rev-vdW-DF2//r²SCAN+rVV10 run on α-cristobalite SiO2(101) with 4.9 single Si-OH groups per nm², etch step (*NH)3SiF + HF(g) + HF(g) → (*NH)2SiF2 + *NH2 + HF(g) (HF breaking the Si-N back bond, with a second HF as the proton's relay; NH in place of three of the site's O neighbours), 1.63 nm² cell (remark: r2SCAN+rVV10 missed its lab check on barriers; a higher saddle may lie on the way; the saddle covers only a later part of the step) finished: activation barrier (from the adsorbed state) = 0.55 eV, transition-state energy (relative to the separated reactants) = -0.56 eV
B3LYP-D4/C-PCM with 12 explicit outer waters run on aqueous [Sr(C2H5O7P2)(H2O)7]⁻, dodecahedral, singlet, ligand bound by 1 phosphoryl O, protonated at alcohol O and phosphoryl O; ligand, in any protonation state: 1-hydroxyethane-1,1-diphosphonate finished: mean bond length from Sr to the ligand's phosphoryl O = 2.559 Å, mean bond length from Sr to water = 2.673 Å, number of hydrogen bonds donated to the outer waters = 6, number of hydrogen bonds accepted from the outer waters = 10
rev-vdW-DF2 run on reaction Ni(EtCp)2* → Ni(EtCp)* + (EtCp)* on Ni/Si-terminated NiSi(111) precovered with 2.6 N(CH3)2 per nm², 1.54 nm² cell (remark: this method missed its lab check on clean surfaces' barriers; a lower path may have been missed; only an estimate, as no saddle converged) finished: activation barrier from the adsorbed reactant = 1.44 eV
rev-vdW-DF2 run on Si(111), with one OH on each top Si atom, ordered monolayer of the aminosilane C14H16F17NSi (O-H* + R-SiMe2(NMe2) → O-SiMe2R* + HNMe2, R = 1H,1H,2H,2H-perfluorodecyl), 3.13 molecules per nm², 2 per cell (remark: this kind of calculation missed its lab check) finished: monolayer thickness (from the uncoated surface's top atom to the molecules', not counting H) = 13.8 Å
r²SCAN with a full core hole run on reduced-density amorphous InGaZnO4 (ρ = 4.75 g cm⁻³), random O atom, defect-free (remark: such values missed their lab check; a learned potential made the glass) finished: centroid of the O K-edge absorption (over 528 to 548 eV, with 1 eV broadening, calibrated to ZnO's measured peak, mean over the 3 sites where it's bonded to 2 In, 1 Ga and 1 Zn) = 538.49 eV, centroid of the O K-edge absorption (over 528 to 548 eV, with 1 eV broadening, calibrated to ZnO's measured peak, mean over the 4 sites where it's bonded to 2 In and 1 Zn) = 538.28 eV, centroid of the O K-edge absorption (over 528 to 548 eV, with 1 eV broadening, calibrated to ZnO's measured peak, mean over the 6 sites where it's bonded to 1 In and 2 Ga) = 538.63 eV, centroid of the O K-edge absorption (over 528 to 548 eV, with 1 eV broadening, calibrated to ZnO's measured peak, mean over the 14 sites where it's bonded to 1 In, 1 Ga and 1 Zn) = 538.60 eV, centroid of the O K-edge absorption (over 528 to 548 eV, with 1 eV broadening, calibrated to ZnO's measured peak, mean over the 4 sites where it's bonded to 1 In, 1 Ga and 2 Zn) = 538.44 eV, centroid of the O K-edge absorption (over 528 to 548 eV, with 1 eV broadening, calibrated to ZnO's measured peak, mean over the 4 sites where it's bonded to 1 In and 2 Zn) = 538.46 eV
HSE06 on r²SCAN geometries run on amorphous InGaZnO_x (In/Ga/Zn molar ratio 4/1/1), In atom (bonded to 6 O; 3.36 Å from the defect) at interstitial H (charge -1; as H on metal; nearest metals In at 1.8 Å, In at 2.1 Å, Zn at 3.0 Å, In at 3.1 Å and In at 3.4 Å) (remark: such values missed their lab check, which had only other elements; a learned potential made the glass; usually not the lowest form at this charge; the sign means little, as η is near 1) finished: quadrupole coupling C_Q of ¹¹⁵In = 230 MHz
HSE06 on r²SCAN geometries run on amorphous Ga-Zn oxide (Ga:Zn = 2:1), O atom (bonded to 3 Ga and 1 Zn; 3.48 Å from the defect) at interstitial H (charge +1; as a hydroxyl; nearest metals Ga at 2.5 Å, Ga at 2.6 Å, Ga at 2.7 Å, Zn at 2.9 Å and Ga at 2.9 Å) (remark: such values missed their lab check; a learned potential made the glass; includes a lasting rearrangement of the glass) finished: quadrupole coupling C_Q of ¹⁷O = -3.62 MHz
HSE06 on r²SCAN geometries run on amorphous In-Ga oxide (In:Ga = 1:2), In atom (bonded to 5 O; to 6 O without the defect; 3.31 Å from the defect) at interstitial H (charge -1; as a hydroxyl; nearest metals Ga at 2.3 Å, Ga at 2.4 Å, Ga at 2.6 Å, Ga at 3.0 Å and In at 3.3 Å) (remark: such values missed their lab check, which had only other elements; a learned potential made the glass; metals trap two of the electrons, and in HSE06 such forms are almost never as stable as charge +1) finished: quadrupole coupling C_Q of ¹¹⁵In = 349 MHz
DFT-r2SCAN run on Se-doped GaP (F-43m, 7.7×10²⁰ cm⁻³, 3.12% of P sites substituted), periodic array of neutral dopants, at the undoped r2SCAN lattice, site symmetry -43m (remark: not checked against measurements) finished: mean nearest-neighbor distance of Se = 2.525 Å, displacement of Se from the lattice site = 0.00 Å, mean nearest-neighbor distance of the replaced atom in the undoped host = 2.361 Å
r²SCAN+rVV10 on rescaled rev-vdW-DF2 geometries run on Rh substituting for one Ti atom 0.6 Å beneath the Si/Ti-terminated (131) surface of C54 TiSi2, axes a < b < c (remark: the same calculation in rev-vdW-DF2 missed its lab check on pure metals) finished: substitution energy (Rh taken from solid Rh, Ti returned to solid Ti) = -0.30 eV, segregation energy (from the like site 4.6 Å deep, negative if this site is favored) = -0.71 eV
RPBE//r²SCAN+rVV10 run on bulk SrF2 in Fm-3m, etch reaction SrF2(s) + 2 CF3COOH(g) → Sr(CF3COO)2(g) + 2 HF(g) (remark: only r2SCAN+rVV10 has a lab check's verdict) finished: overall reaction energy per atom removed = 2.48 eV
RPBE//rev-vdW-DF2 run on SiH4 on Ni-terminated δ-Ni2Si(100) (b < a < c setting) with 2.9 CH2CHCH2 nm⁻² preadsorbed, 1.05 nm² cell (remark: the same calculation in rev-vdW-DF2 missed its lab check on clean surfaces; the layer rearranges into a higher form than its reference, and a lower one may exist) finished: adsorption energy (negative if bound) = -0.45 eV, change in adsorption energy from the clean surface (positive if weaker) = 0.65 eV